## clean amorphous HfO$_{2}$ surface, reaction Hf* + TiF4(g) → [1 Ti in Hf's place]* + HfF4(g) at a top Hf atom (originally bonded to 5 O), 1.19 nm² cell
ωB97M-V//r²SCAN+rVV10 results
remark: not checked against measurements; one patch of a glass that a learned potential made
reaction energy of the conversion: 0.67 eV

## clean amorphous Al$_{2}$O$_{3}$ surface, reaction Al* + SiCl4(g) → [1 Si in Al's place, with 1 Cl adsorbed]* + AlCl3(g) at a top Al atom (originally bonded to 3 O), 1.11 nm² cell
rev-vdW-DF2//r²SCAN+rVV10 results
remark: not checked against measurements; one patch of a glass that a learned potential made
reaction energy of the conversion: -1.26 eV

## bare β-Ga2O3(010), reaction Ga* + HfCl4(g) → [1 Hf in Ga's place, with 1 Cl adsorbed]* + GaCl3(g) at a top Ga atom (originally bonded to 3 O), 1.37 nm² cell
ωB97M-V//r²SCAN+rVV10 results
remark: not checked against measurements; the surface is metastable, as it has a lower form
reaction energy of the conversion: -2.32 eV

## bare MgO(100), reaction Mg* + Ga(CH3)3(g) → [1 Ga in Mg's place, with 1 CH3 adsorbed]* + Mg(CH3)2(g) at a top Mg atom (originally bonded to 5 O), 1.41 nm² cell
r²SCAN+rVV10 results
remark: not checked against measurements
reaction energy of the conversion: 2.81 eV